4H-SiC (P63mc), Mg on Si's site, 4H polytype, charge -1, spin 1/2, on the quasi-cubic site of Si, about Cs symmetry, nucleus: C with 4 Si at 1.88 to 1.89 Å, 2.97 Å from the atom with the most spin, mean of 2 alike by r2SCAN on HSE06 geometries (remark: in a test radical the isotropic part was over 25% off the all-electron value) -> isotropic HFCC for ¹³C 3.26 MHz, axial component b of the carbon-13 hyperfine tensor (A∥ = a + 2b) 1.77 MHz